Simulation summary

crystal; theory; remark; activation energy (Ea) relative to the adsorbed reactant state [eV]
splitting of chemisorbed SiCl2I into adsorbed SiCl2 and an iodine adatom on Si-terminated CoSi2(111); rev-vdW-DF2; this method missed its lab check; 0.04